First-principles data

Crystal, Space group, System, experimental value, Functional, Remark, Result
Sc3In2Al, P4/mmm, "neutral Sc vacancy (next to 8 In and 4 Sc), 24-atom cell", -, HSE06, -, density of states within about 0.4 eV of the Fermi energy 0.479 states/eV per atom
Sr2CaPbSe4, P2/m, "Bi substituting for Pb, 1 in 4", -, r2SCAN, -, a 7.485 Å; unit cell dimension b 4.430 Å; lattice constant c 7.562 Å; average distance from the dopant site to its 6 nearest neighbors 3.065 Å; volumetric strain based on volume per atom 0.143 %
tetragonal lanthanum bismuth oxide (La₂BiO₂), I4/mmm, "molybdenum substituting for bismuth, sublattice concentration 1/5", -, HSE06, -, density of states within about 0.4 eV of the Fermi energy 0.039 states/eV per atom; spin polarisation of the electronic states near the Fermi level 45.06 %; net spin magnetic moment per cell 4 μ_B; maximum local spin moment 3.799 μ_B
ReO3, P6/mmm, "(10-10) surface, 6.2 Å film", ReO3 (Pm-3m): work function = 6.75 eV (polycrystalline thin film), LDA, -, electron work function 6.76 eV
monoclinic ordered W₀.₇₅Mo₀.₂₅, C2/m, -, -, AM05, -, density of states within about 0.4 eV of the Fermi energy 0.518 states/eV per atom
ZrTi3N, Pm-3m, "neutral N vacancy, 35-atom cell", -, r2SCAN, -, mean outward displacement of first-shell atoms from the defect site 0.166 Å; maximum displacement of a host atom from its unrelaxed position 0.169 Å
orthorhombic CuLi₄NCl₂ (100), Immm, 3.6 Å thin film, -, r2SCAN, -, E_vac − E_VBM 4.57 eV
CaZnGe, P-6m2, "neutral Ca vacancy (site 1 of 2), 36-atom cell, from the pure elements", -, LDA, doubtful: it includes the strain energy of another functional's geometry, defect formation energy 3.58 eV
baddeleyite TiO₂, -, "lutetium substituting for titanium, sublattice concentration 1/8", -, PBEsol, -, substitution energy 1.55 eV
orthorhombic intermetallic WMoIrAg, Pmma, -, -, PBEsol, -, density of states within about 0.2 eV of the Fermi energy 0.589 states/eV per atom; arithmetic mean of the Voigt and Reuss shear moduli 122.7 GPa; isotropic Young's modulus in the Voigt–Reuss–Hill (VRH) scheme 320.7 GPa; Poisson's ratio (Voigt–Reuss–Hill average) 0.307; v_L (polycrystal) 5.254 km s⁻¹; aggregate shear-wave velocity V_S 2.773 km s⁻¹
monoclinic intermetallic Rh₂Pt₅, C2/m, -, -, r2SCAN, -, a 8.727 Å; unit cell dimension b 3.903 Å; lattice constant c 6.184 Å; crystal density 18.82 g cm⁻³; mean NN distance 2.731 Å; β (conventional cell) 98.32 degrees
monoclinic platinum zinc silicide (Pt₂ZnSi₂), C2/m, "(110)-oriented surface, 16.5 Å thin film", -, r2SCAN, -, electron work function 4.93 eV
Co3Si, I4/mcm, "Ge substituting for Si, 1 in 8", -, GAM, doubtful: it includes the strain energy of another functional's geometry, substitution energy 1.41 eV
Ca2Pd6Ga, C2/m, "(001) surface, 5.9 Å film", -, r2SCAN, -, surface energy γ 1.00 J m⁻²
rhombohedral intermetallic Ni₂CuAl₄ (112̄0), R3̄m, 10.1 Å thin film, -, r2SCAN-L, -, density of states within about 0.2 eV of the Fermi energy 0.372 states/eV per atom
monoclinic scandium sulfide (Sc₅S₂), C2/c, "(110)-oriented surface, 11.0 Å thin film", -, vdW-DF3-opt2, doubtful: it includes the strain energy of another functional's geometry, surface energy γ 1.45 J m⁻²
monoclinic ordered GaSe₀.₇₅S₀.₂₅, Cm, -, -, PET-OMat-S+D3(BJ) (machine-learned potential), -, mixing energy relative to GaSe and GaS in the P63/mmc structure 5.485 meV atom⁻¹
orthorhombic ordered HfS₀.₅Se₁.₅, Pmn2₁, "sheet, 1 ML", -, LDA, -, CBM effective mass 0.33 m0
rhombohedral ordered ScSe₀.₂S₀.₈, R3̄m, "chlorine substituting for selenium, sublattice concentration 1/4", -, HSEsol, -, density of states within about 0.4 eV of the Fermi energy 0.432 states/eV per atom
orthorhombic Hg₃MgSTe₃, Amm2, -, -, PBEsol, -, mean atomic volume 31.9 A^3/atom
rhombohedral yttrium rhodium germanide (Y₂Rh₃Ge), R3̄m, "silicon substituting for germanium, sublattice concentration 1/4", -, r2SCAN, -, a 5.567 Å; lattice constant c 11.77 Å; average distance from the dopant site to its 6 nearest neighbors 2.488 Å; volumetric strain based on volume per atom -0.616 %
monoclinic BaSi₂TeO₈, C2/m, "bismuth substituting for silicon, sublattice concentration 1/6", -, HSE06, -, computed largest spacing between adjacent energy levels near the Fermi level 2.556 eV; computed E_gap (HOMO-LUMO) 2.556 eV; net spin magnetic moment per cell 1 μ_B; maximum local spin moment 0.601 μ_B
trigonal barium manganese platinum oxide (BaMnPtO₆), P312, "(112̄0)-oriented surface, 10.2 Å thin film", -, TASK, -, magnetization M 0.11 μB per atom
2H-MoSe₂, P6₃/mmc, -, "band gap = 1.1 eV (2H, indirect)", M06, -, computed largest spacing between adjacent energy levels near the Fermi level 2.091 eV; computed E_gap (HOMO-LUMO) 2.091 eV